First-principles data

LDA on r2SCAN+rVV10 geometries run on substrate-free HfO2 film 6 cation layers thick, cut parallel to the (001) plane of the monoclinic P21/c crystal, 2×1 cell, bare, doped with 1 Si for Hf per 53 Å² cell, dopants in the middle layers (remark: not checked against measurements) finished: solution energy with α-cristobalite consumed and monoclinic HfO2 released = 1.493 eV per Si, unsigned change in vacuum-level step relative to the undoped film = 0.11 eV